DFT results

- kuksite (Pb3Zn3(TeO6)(PO4)2): r²SCAN E_above_hull 0.0 meV/atom, cohesive energy per atom 4.51 eV per atom, ρ_calc 6.44 g/cm³, ΔH_f (incl. SOC) -1.785 eV per atom [observed: density 6.469 g/cm³ (trigonal, X-ray density, X-ray diffraction)]
- BiCuOSe (bismuth copper oxyselenide) [P4/nmm]: r²SCAN E_above_hull 0.0 meV/atom, cohesive energy per atom 3.61 eV per atom, ρ_calc 8.81 g/cm³, ΔH_f (incl. SOC) -0.616 eV per atom [observed: density 8.9 g/cm³ (298 K, theoretical density from unit cell)]
- Co2(TeO3)F2 [Pnma]: r2SCAN+U E_above_hull 0.0 meV/atom, ρ_calc 5.47 g/cm³, ΔH_f (incl. SOC) -1.683 eV per atom
- Ba(N3)Cl [P2_1/m]: r²SCAN E_above_hull 20 meV/atom, cohesive energy per atom 4.62 eV per atom, ρ_calc 3.67 g/cm³